Simulation summary

1. vertical heterostructure of one GaS monolayer on one polar α-In2Se3-type Ga2S3 monolayer, 1×1 overlayer on a 1×1 polar substrate strained to fit, tetrahedral side up, substrate P↑ (toward GaS): HSE06 on r2SCAN+rVV10 geometries (remark: not checked against measurements) E_CBM(GaS) − E_vac(below the polar layer) -5.250 eV